Simulation summary

When Y2Zn3Ga5 (Ibam, #72) is calculated with DFT-r2SCAN, the volume is 18.1 Å³ per atom.
When LaCr2Si2C (P4/mmm, #123) is calculated with DFT-r2SCAN, the band centre from the Fermi level (filled shells, Si 3p) is -3.38 eV, the electrons per atom (filled shells, C 2p) is 3.2 and the band centre from the Fermi level (filled shells, C 2p) is -4.18 eV.
When K2NaInP2 (phase not stated) is measured, the density is 2.813 g/cm³ (orthorhombic, X-ray density). When K2NaInP2 (Ibam, #72) is calculated with r2SCAN+rVV10, the shear modulus is 16.3 GPa, the Young's modulus is 40.9 GPa, the Poisson ratio is 0.26, the density is 2.86 g/cm³, the hydrostatic bulk modulus is 28.1 GPa and the universal anisotropy index is 0.46.
When K4SI2 (I4/mmm, #139) is calculated with DFT-HSE06, the calculated band gap is 2.49 eV.
When YIn3Se4 (R-3m, #166) is calculated with r2SCAN+rVV10, the mean Bader basin volume (Y) is 15.2 Å³, the mean Bader basin volume (In) is 24.3 Å³ and the mean Bader basin volume (Se) is 31.9 Å³.
When ordered Sr2Sb0.5As0.5 (P4/mmm, #123) is calculated with r2SCAN+rVV10, the mean interband ε2 from 800 to 2500 nm is 1.1.
When Tl3Co(NO2)6 (Fm-3) is calculated with r2SCAN+U, the mean Bader basin volume (Tl) is 28.2 Å³, the mean Bader basin volume (Co) is 7.9 Å³, the mean Bader basin volume (N) is 6.8 Å³ and the mean Bader basin volume (O) is 14.5 Å³.
We ran r2SCAN+rVV10 shifted to the HSE06 gap on K2U2SnTe6 (C2/m, #12) and found that its refractive index at long wavelengths is 2.97, its electronic permittivity is 8.82, its refractive index at 589 nm is 1.62, its birefringence at long wavelengths is 1.015, its birefringence at 589 nm is 1.962 and its onset of direct absorption at 1 per μm is 1.42 eV.